Calculated properties

crystal  space group  system  method  remark  result
TaSSe  P-6m2  -  DFT (LDA)  -  density of states within about 0.2 eV of the Fermi level 0.797 states/eV per atom
NiSe  -  2D sheet, in-plane εxx = εyy = +1%  DFT-PBE  -  density of states within about 0.2 eV of the Fermi level 1.219 states/eV per atom
LaGa2  #191  constrained to the SrGa2 lattice  DFT (LDA)  -  density of states within about 0.2 eV of the Fermi level 0.586 states/eV per atom; mean Fermi velocity 4.589 10⁵ m/s
Ta3GeSn2  #156  -  DFT-PBEsol  -  density of states within about 0.2 eV of the Fermi level 0.756 states/eV per atom
Na4AgTl3  #115  -  PBE+D3(BJ)  doubtful  density of states within about 0.2 eV of the Fermi level 0.403 states/eV per atom
NbMoS3Se  -  sheet  GFN1-xTB (tight binding)  -  density of states within about 0.2 eV of the Fermi level 0.791 states/eV per atom
MnFeCo6  P4/mmm  -  DFT (LDA)  -  density of states within about 0.2 eV of the Fermi level 1.614 states/eV per atom; spin polarisation near the Fermi level 37.26 %; largest spin moment on one atom 2.323 μB
RbBiRu2O6  #123  constrained to the KBiRu2O6 lattice  DFT-r2SCAN  -  density of states within about 0.2 eV of the Fermi level 0.425 states/eV per atom